DFT results

Calculations on a Ti vacancy defect in rutile (TiO2) (spin state with total moment 2 μB for defect charge 0 and 1 μB for defect charge -1) with DFT-HSE06 (remark: one charge is never the lowest (negative U); depends on the cell's size; the host also self-traps holes; such energies were too low in their lab check) yield a vertical optical ionization energy, hole to the valence band, initial charge state 0 of 3.11 eV.
With DFT-r2SCAN, we obtain for interstitial W in monoclinic HfO2 [P21/c] (net spin 1 μB at charge -3 and 0 μB at charge -4) (remark: one charge is never the lowest (negative U); one charge would lose its carrier to a band; such energies were too low in their lab check) a vertical optical ionization energy, electron to the conduction band, initial charge state -4 of 0.79 eV.
Calculations on a Si–vacancy defect pair (Si_Hf–Vac_O) in ZrHfO4 [#7] (O position, neighbour shell 2 Hf + 1 Zr averaging 2.11 Å, spin moment 0 μB at q = 0, 1 μB at q = -1, metastable at q = 0) with DFT-r2SCAN (remark: such energies were too low in their lab check) yield a vertical optical ionization energy, electron to the conduction band, initial charge state -1 of 1.68 eV.
Calculations on a P–vacancy defect pair (P_Si–Vac_Si) in zinc-blende SiGe (alloy with ordered site occupancy, spin-only moment 2 μ_B at charge state -1, 1 μ_B at charge state -2) with DFT-r2SCAN (remark: the same atoms are lower as another defect; the spin is unsure; such energies were too low in their lab check) yield a vertical optical ionization energy, electron to the conduction band, initial charge state -2 of 0.28 eV, an E_em for hole capture at q = -2 (vertical, if radiative) of 0.49 eV and a vertical optical ionization energy, hole to the valence band, initial charge state -1 of 0.74 eV.